1. SnSi5C6 (space group P3m1), -1% uniaxial strain along [1-100]: GFN1-xTB (tight binding) (remark: doubtful) electron effective mass m* 0.72 m_0
2. Mg3Zr2O7 (space group I4/mmm): GGA-PBEsol electron effective mass m* 0.33 m_0
3. ordered In0.5Al0.5N (space group P3m1), under uniaxial strain of -3% in the [0001] direction: PBE+D3(BJ) electron effective mass m* 0.15 m_0
4. ordered Si0.25Ge0.75 (space group P-4m2): GGA-PBEsol (remark: doubtful: the gap is so narrow that the bands may be inverted) electron effective mass m* 0.10 m_0
5. BaPbZr2O6 (space group Pmm2), pressure: 2.5 GPa: GGA-PBE electron effective mass m* 0.68 m_0
6. TiPtS4 (space group P2/m): rev-vdW-DF2 (remark: doubtful) electron effective mass m* 0.40 m_0
7. Sr2PbTiO6 (space group P4mm), +3% shear deformation between [110] and [001]: GGA-PBE electron effective mass m* 0.34 m_0
8. ZnI2 (space group P42/nmc): rVV10 electron effective mass m* 0.21 m_0
9. SnWS4 (space group P-6m2): LAK (remark: doubtful: the gap is so narrow that the bands may be inverted) electron effective mass m* 0.61 m_0
10. YSc2Ga3N6 (space group C2), in the YSc2Al3N6 lattice: GGA-PBEsol electron effective mass m* 0.44 m_0
11. ordered Ge0.5Si0.5O2 (space group Cmmm), pressure: 3 GPa: GGA-PBE electron effective mass m* 0.36 m_0
12. Ba3Ti2SnO9 (space group P4/mmm), +2.4% biaxial strain in (100), no Poisson relaxation: GGA-PBE electron effective mass m* 0.36 m_0
13. LaYLu2O6 (space group Pm): GGA-PBEsol electron effective mass m* 0.55 m_0
14. ScBi2FeO6 (space group R3), +3% biaxial strain in (0001), no Poisson relaxation: GGA-PBE electron effective mass m* 3.31 m_0
15. gamma-Mg2SiO4, -3% biaxial strain in (001), no Poisson relaxation: GGA-PBE electron effective mass m* 0.41 m_0
16. Ta2O5 (space group Cmmm): r²SCAN (remark: doubtful) electron effective mass m* 0.43 m_0
17. alpha-PbO2-type TiO2, biaxially strained by -3% in the (010) plane: vdW-DF-cx (remark: doubtful) electron effective mass m* 1.57 m_0; vs experimental value: unstrained TiO2 (anatase, I41/amd): electron mass 1 m_e (smallest effective mass, slightly oxygen-deficient)
18. GeSi2N4 (space group Pm), +1.6% uniaxial strain along [001], other dimensions held: GFN1-xTB (tight binding) electron effective mass m* 0.90 m_0
19. ZrO2 (space group C2/m): optB88-vdW electron effective mass m* 2.17 m_0
20. CdHgBr4 (space group P-4m2): PW91 electron effective mass m* 0.29 m_0
21. ordered Sc0.5In0.5N (space group C2/m), biaxially strained by +0.5% in the (001) plane: GGA-PBEsol electron effective mass m* 0.45 m_0
22. ordered Ga0.5Al0.5P (space group P3m1): GGA-PBE electron effective mass m* 0.36 m_0
23. Sc3AlO6 (space group Cm): GGA-PBE electron effective mass m* 1.62 m_0
24. SnWO5 (space group Pmn21): GGA-PBE electron effective mass m* 0.74 m_0
25. SnSi2O6 (space group C222): GGA-PBEsol electron effective mass m* 0.62 m_0
26. rutile-type ZnF2, +3% [001] uniaxial strain, lateral dimensions fixed: GGA-PBEsol electron effective mass m* 0.42 m_0
27. ordered CdS0.8Se0.2 (space group Cm), biaxially strained by +1% in the (010) plane: GGA-PBEsol electron effective mass m* 0.09 m_0
28. CdZn4SSe4 (space group Imm2), +2.4% shear deformation between [001] and [100]: GGA-PBE electron effective mass m* 0.10 m_0
29. GeHf5N8 (space group Pm): r²SCAN (remark: doubtful) electron effective mass m* 0.44 m_0
30. Pb3SnTi2O9 (space group Cm), under uniaxial strain of -1% in the [010] direction: BLYP (remark: doubtful: the cell may not be fully relaxed) electron effective mass m* 1.22 m_0
31. RbZn2BO3H2 (space group R32): SCAN electron effective mass m* 0.69 m_0
32. Li2W2O7 (space group P-1), biaxially strained by +1% in the (001) plane: r²SCAN electron effective mass m* 3.57 m_0